Computed values

Task: estimate the r²SCAN result for β-lithium metatitanate.
Answer: average Bader volume of Li 2.9 Å^3, average Bader volume of Ti 6.7 Å^3 and average Bader volume of O 13.4 Å^3

Task: estimate the r²SCAN result for hilgardite-type Sr2B5O9Cl.
Answer: average Bader volume of Sr 17.4 Å^3, average Bader volume of B 1.4 Å^3, average Bader volume of O 14.4 Å^3 and average Bader volume of Cl 33.5 Å^3